Computed values

the third transition state in the aqueous cleavage of the Si-N bond of SiF3-NHSi(CH3)3 (a cluster model of SiCN) by HF2⁻, 3 further explicit waters, etchant at 1 mol/L, associative path; at this point: Si-O forms
functional: B3LYP-D4/C-PCM
Si-N distance (bond to the leaving group): 1.895 Å
magnitude of the imaginary frequency: 66 cm-1
Si-O distance (forming bond): 3.198 Å
angle between the forming bond and the bond to the leaving group: 85 degrees

SiHCl(NH2)2 + NH3 → SiH(NH2)3 + HCl (gas-phase protonolysis)
functional: ωB97X-D3(BJ)
Si-N distance (new bond in the first product): 1.72 Å
Si-N Mayer bond order (new bond in the first product): 1.16
Hirshfeld charge on the Si in the first product: 0.42 e
H-Cl distance (new bond in the second product): 1.28 Å
H-Cl Mayer bond order (new bond in the second product): 0.99